At the r2SCAN+rVV10 level, Ag3SbO3 [P-3] shows a formation energy of -0.82 eV/atom.

At the r²SCAN level, GaPtO2 [R-3m, no. 166] shows a formation energy of -1.40 eV/atom.

According to r2SCAN+rVV10, IrAsS3 [P2_1, no. 4] has a formation energy of -0.39 eV/atom.

At the r²SCAN level, Hf2Nb2Fe4Ge3Si4 [I4/mmm] shows a formation energy of -0.47 eV/atom.

According to r²SCAN, Ti2Hf5B2 [P2_1, no. 4] has a formation energy of -0.32 eV/atom.

At the r²SCAN level, alpha-NaFeO2-type HfSrN2 shows a formation energy of -1.62 eV/atom.

At the r2SCANh level, Ba2Co2O5 [P21] shows a formation energy of -2.14 eV/atom.

According to r2SCAN+rVV10, AuCuGeSe3 [Iba2, no. 45] has a formation energy of -0.20 eV/atom.

According to r2SCAN+rVV10, Ba2CuSb [Fm-3m] has a formation energy of -0.67 eV/atom.

At the r²SCAN level, FeW [P6_3/mmc, no. 194] shows a formation energy of 0.23 eV/atom.

According to r²SCAN, SrRu2O4 [I41/amd] has a formation energy of -1.53 eV/atom.

At the r²SCAN level, ordered CaMg0.5Cd0.5AsCl [P3m1, no. 156] shows a formation energy of -1.59 eV/atom.

According to r2SCAN+rVV10, InZn2AgSe4 [P-3m1, no. 164] has a formation energy of -0.63 eV/atom.

According to r2SCAN+U, InPtFeO5 [Cc, no. 9] has a formation energy of -1.36 eV/atom.

At the r²SCAN level, AgOF [P-1, no. 2] shows a formation energy of -0.74 eV/atom.

At the r2SCAN+rVV10 level, Si3S4 [I-4m2, no. 119] shows a formation energy of -0.54 eV/atom.